Computed values

bare anatase TiO2(101), Si atom (bonded to O and 3 C) of intact adsorbed SiMe3(OMe), coverage 0.86 per nm²; r²SCAN+rVV10; bonded Si–O distance 1.71 Å; shortest Si–C bond length 1.86 Å; d_max(Si–C) 1.87 Å; height relative to the topmost heavy atom of the surface before adsorption 2.6 Å